First-principles data

Sn$_{4}$Cu$_{9}$Nd (I4/mcm, #140) was studied in r2SCAN, where its volume equals 16.1 Å³/atom.